Simulation summary

1. Br–Te pair (neutral atoms, isolated), lowest-energy state found, classical scattering from the repulsive branch, as a function of c.m. collision energy: scalar-relativistic Hartree-Fock (remark: not checked against measurements) momentum-transfer cross section (at 100 eV) 5.32 Å², momentum-transfer cross section (at 300 eV) 3.27 Å², momentum-transfer cross section (at 1000 eV) 1.80 Å², momentum-transfer cross section (at 3000 eV) 0.937 Å²
2. Mg–Br pair (neutral atoms, isolated), lowest-energy state found, classical scattering from the repulsive branch, as a function of c.m. collision energy: scalar-relativistic Hartree-Fock (remark: not checked against measurements) momentum-transfer cross section (at 100 eV) 3.39 Å²
3. an isolated pair of neutral Ca and Ge atoms, lowest electronic state found, classical scattering by the repulsive part of the potential, by centre-of-mass energy: scalar-relativistic MP2 (remark: not checked against measurements) momentum-transfer cross section (at 100 eV) 3.80 Å², momentum-transfer cross section (at 300 eV) 2.22 Å², momentum-transfer cross section (at 1000 eV) 1.09 Å², momentum-transfer cross section (at 3000 eV) 0.545 Å²
4. an isolated pair of neutral Cr and Zr atoms, lowest electronic state found, classical scattering by the repulsive part of the potential, by centre-of-mass energy: scalar-relativistic PBE0 (remark: not checked against measurements) momentum-transfer cross section (at 100 eV) 3.60 Å², momentum-transfer cross section (at 300 eV) 2.35 Å², momentum-transfer cross section (at 1000 eV) 1.33 Å², momentum-transfer cross section (at 3000 eV) 0.672 Å²
5. S–Zr pair (neutral atoms, isolated), lowest-energy state found, classical scattering from the repulsive branch, as a function of c.m. collision energy: scalar-relativistic MP2 (remark: not checked against measurements; less sure, as one determinant describes the pair poorly) momentum-transfer cross section (at 100 eV) 3.96 Å², momentum-transfer cross section (at 300 eV) 2.39 Å², momentum-transfer cross section (at 1000 eV) 1.16 Å², momentum-transfer cross section (at 3000 eV) 0.556 Å²
6. Se–Ag pair (neutral atoms, isolated), lowest-energy state found, classical scattering from the repulsive branch, as a function of c.m. collision energy: scalar-relativistic PBE0 (remark: not checked against measurements) momentum-transfer cross section (at 100 eV) 4.51 Å², momentum-transfer cross section (at 300 eV) 2.94 Å², momentum-transfer cross section (at 1000 eV) 1.64 Å², momentum-transfer cross section (at 3000 eV) 0.857 Å²
7. an isolated pair of neutral Ar and Ba atoms, lowest electronic state found, classical scattering by the repulsive part of the potential, by centre-of-mass energy: scalar-relativistic MP2 (remark: not checked against measurements) momentum-transfer cross section (at 100 eV) 5.23 Å², momentum-transfer cross section (at 300 eV) 3.01 Å², momentum-transfer cross section (at 1000 eV) 1.45 Å², momentum-transfer cross section (at 3000 eV) 0.705 Å²
8. H–I pair (neutral atoms, isolated), lowest-energy state found, classical scattering from the repulsive branch, as a function of c.m. collision energy: scalar-relativistic LDA (remark: not checked against measurements) momentum-transfer cross section (at 100 eV) 1.22 Å², momentum-transfer cross section (at 300 eV) 0.567 Å², momentum-transfer cross section (at 1000 eV) 0.210 Å², momentum-transfer cross section (at 3000 eV) 0.0681 Å²
9. As–Ta pair (neutral atoms, isolated), lowest-energy state found, classical scattering from the repulsive branch, as a function of c.m. collision energy: scalar-relativistic Hartree-Fock (remark: not checked against measurements) momentum-transfer cross section (at 100 eV) 4.76 Å², momentum-transfer cross section (at 300 eV) 3.01 Å², momentum-transfer cross section (at 1000 eV) 1.69 Å², momentum-transfer cross section (at 3000 eV) 0.947 Å²
10. Kr–Pb pair (neutral atoms, isolated), lowest-energy state found, classical scattering from the repulsive branch, as a function of c.m. collision energy: scalar-relativistic LDA (remark: not checked against measurements) momentum-transfer cross section (at 100 eV) 5.57 Å², momentum-transfer cross section (at 300 eV) 3.50 Å², momentum-transfer cross section (at 1000 eV) 1.98 Å², momentum-transfer cross section (at 3000 eV) 1.08 Å²
11. Be–Ar pair (neutral atoms, isolated), lowest-energy state found, classical scattering from the repulsive branch, as a function of c.m. collision energy: scalar-relativistic LDA (remark: not checked against measurements) momentum-transfer cross section (at 100 eV) 1.94 Å², momentum-transfer cross section (at 300 eV) 0.884 Å², momentum-transfer cross section (at 1000 eV) 0.338 Å², momentum-transfer cross section (at 3000 eV) 0.117 Å²
12. an isolated pair of neutral F and Sn atoms, lowest electronic state found, classical scattering by the repulsive part of the potential, by centre-of-mass energy: scalar-relativistic MP2 (remark: not checked against measurements) momentum-transfer cross section (at 100 eV) 3.23 Å², momentum-transfer cross section (at 300 eV) 1.92 Å², momentum-transfer cross section (at 1000 eV) 0.948 Å², momentum-transfer cross section (at 3000 eV) 0.440 Å²